First-principles data

Calculations on Hf$_{2}$NiS$_{4}$ (Cm, #8) with MACE-MPA-0+D3(BJ) (machine-learned potential) yield a Voigt–Reuss–Hill shear modulus of 45.30 GPa, a modulus of elasticity (Hill average) of 117.1 GPa, an ω$_{max}$(Γ) of the simulation cell of 396.3 cm-1, an isotropic Poisson ratio (VRH) of 0.293, a longitudinal sound speed in the polycrystalline material of 4.689 km/s and a transverse acoustic velocity v$_{T}$ in polycrystalline form of 2.538 km/s.
Calculations on Rb$_{2}$MnI$_{4}$ (I4/mmm, #139) with LDA (remark: doubtful: it includes the strain energy of another functional's geometry) yield an E$_{f}$ of -1.19 eV atom⁻¹.
Calculations on Al$_{2}$BiSbO$_{8}$ (Immm, #71) with SOGGA11 yield an electron band mass of 0.27 m0.
Calculations on Ti$_{4}$InMgC$_{2}$ (P-6m2, #187) with PBEsol yield a N(E) within ~0.2 eV of E$_{F}$ of 0.606 states/eV per atom, a Voigt–Reuss–Hill shear modulus of 46.11 GPa, a modulus of elasticity (Hill average) of 122.3 GPa, an elastic stiffness coefficient c$_{11}$ of 267.3 GPa, an elastic stiffness coefficient c$_{12}$ of 75.35 GPa and an elastic stiffness coefficient c$_{13}$ of 42.01 GPa.
Calculations on AuNa2Ag (I-4m2) with HSE06 yield a calculated band gap E$_{g}$ of 0.00 eV.
Calculations on GaAlB$_{2}$Sb$_{4}$ (Cm, #8) with r2SCAN yield a calculated density of 5.414 g cm⁻³, an average nearest-neighbor distance of 2.383 Å, a unit-cell parameter a of 13.27 Å, a b of 4.001 Å, a cell length c of 7.091 Å and a conventional unit cell angle β of 99.38 deg.
Calculations on Pb$_{6}$S$_{2}$Te$_{3}$Se (Cm, #8) with PET-OMat-S (machine-learned potential) yield a transverse acoustic velocity v$_{T}$ in polycrystalline form of 1.463 km/s and a Θ$_{D}$ (elastic) of 153.4 K.
Calculations on HfNbVN3 (Cm) with PBEsol yield an electrical resistivity at 300 K of 38.8 μΩ·cm.